## Hg2CdS3 (C2, #5), neutral S vacancy (V_S) (3-fold site), 24-atom supercell, referenced to the pure elements
OFR2 results
remark: doubtful: it includes the strain energy of another functional's geometry
E_form: 1.50 eV

## Y2Cu4GaAl3 (P-4m2), neutral Ga-on-Y antisite, 30-atom cell, from the pure elements
r2SCAN results
E_form: 3.34 eV

## MgLa2YO (P4/mmm), neutral La vacancy, 30-atom cell, from the pure elements
r2SCAN results
E_form: 1.85 eV

## Pd9PtNb2 (P4/mmm, #123), neutral Nb vacancy (V_Nb), 24-atom supercell, referenced to the pure elements
r2SCAN results
remark: doubtful
E_form: 2.62 eV

## Ni2CoMo (I4/mmm, #139), neutral Co-on-Ni antisite defect (Co_Ni), 36-atom supercell, referenced to the pure elements
r²SCAN+rVV10 results
remark: doubtful: it includes the strain energy of another functional's geometry
E_form: 0.46 eV

## ordered Hg0.2Zn0.8S (I-4, #82), neutral S vacancy (V_S) (next to 1 Hg and 3 Zn), 30-atom supercell, referenced to the pure elements
SevenNet-l3i5 (machine-learned potential) results
E_form: 2.30 eV

## Ti2PtPd (Cmmm), neutral Pt-on-Ti antisite, 32-atom cell, from the pure elements
MACE-MPA-0 (machine-learned potential) results
E_form: -0.35 eV

## AlFeMn7Ta3 (P3m1, #156), neutral Al-on-Ta antisite defect (Al_Ta) (next to 3 Al, 3 Fe, 9 Mn and 1 Ta), 36-atom supercell, referenced to the pure elements
MS0 results
remark: doubtful: it includes the strain energy of another functional's geometry
E_form: 0.44 eV